{"formula": "MgCd3Zn2O6", "sg": "P3m1", "case": "neutral Cd vacancy (site 3 of 3), 36-atom cell", "xc": "PBEsol", "remark": "doubtful: the moment doesn't fit the electron count, so bands are partly filled on this k-mesh", "total spin moment m_s of the cell [μB]": 1.36, "largest local magnetic moment (spin contribution) [μB]": 0.374}
{"formula": "Ag2CuSn", "sg": "Pmn21", "case": "(100)-oriented surface, slab thickness = 9.2 Å", "xc": "PBE", "remark": "doubtful: it includes the strain energy of another functional's geometry", "surface energy γ [J/m^2]": 0.52}
{"formula": "ordered W0.5Mo0.5Ge0.5Si1.5", "sg": "P4mm", "case": "Sb substitutional on Ge, 1-in-4 replacement", "xc": "r2SCAN+rVV10", "mean density of states in a window of roughly ±0.4 eV centred on E_F [states/eV per atom]": 0.149}
{"formula": "bct Si", "sg": "I4/mmm", "xc": "r2SCAN", "directional harmonic mean hole mass ⟨1/m_h*⟩⁻¹ [m₀]": 0.258, "lab value": "Si (phase not stated): hole mass = 0.16 m_e (smallest effective mass)"}
{"formula": "tantalum digermanide", "sg": "P6222", "case": "(0001)-oriented surface, slab thickness = 6.7 Å", "xc": "PBE", "electron work function [eV]": 4.28}
{"formula": "PbBrI", "sg": "P3m1", "xc": "rev-vdW-DF2", "average volume per atom [Å^3/atom]": 38.9}
{"formula": "ordered AlTa0.25Nb0.75O4", "sg": "Immm", "xc": "r2SCAN", "formation enthalpy [eV per atom]": -3.11}
{"formula": "KSbS2", "sg": "C2/c", "case": "(001)-oriented surface, slab thickness = 5.9 Å", "xc": "PBE", "ionization energy [eV]": 4.89}
{"formula": "Ge3Sb6SeS2Te9", "case": "two-dimensional structure", "xc": "HSE06", "remark": "doubtful", "electron affinity (EA) [eV]": 4.66}
{"formula": "wurtzite beryllium monoxide", "case": "(10-10)-oriented surface, slab thickness = 4.7 Å", "xc": "PBEsol", "mean nearest-neighbour (NN) spacing [Å]": 1.517, "slab thickness between the outermost nuclei [Å]": 3.459, "shortest interatomic distance [Å]": 1.513}
{"formula": "CsLuS2", "sg": "R-3m", "case": "(11-20)-oriented surface, slab thickness = 8.1 Å", "xc": "HSE06@PBE", "computed minimum vertical band gap [eV]": 3.437}
{"formula": "Hf4Se3Te5", "sg": "P3m1", "case": "Sb substituting for Te (site 1 of 5), 1 in 15", "xc": "PBE+D3(BJ)", "mean density of states in a window of roughly ±0.4 eV centred on E_F [states/eV per atom]": 0.286}
{"formula": "RuCoAl2", "sg": "P4/mmm", "xc": "PBEsol", "cell parameter a [Å]": 2.910, "lattice parameter c [Å]": 5.801, "mass density [g/cm3]": 7.234, "mean nearest-neighbour (NN) spacing [Å]": 2.503, "shortest interatomic distance [Å]": 2.489}
{"formula": "strontium monosilicide", "case": "(100) surface slab, thickness: approx. 9 Å", "xc": "PBE", "computed E_g [eV]": 0.00}
{"formula": "fergusonite lanthanum orthoniobate", "sg": "C2/c", "case": "(010)-oriented surface, slab thickness = 11.4 Å", "xc": "MACE-MPA-0+D3(BJ) (machine-learned potential)", "surface energy γ [J/m^2]": 1.17}
{"formula": "orthorhombic molybdic oxide", "case": "two-dimensional structure, layer number N = 1", "xc": "optB88-vdW", "ionization energy [eV]": 8.73, "lab value": "MoO3 (Pnma): ionisation energy = 9.5 eV"}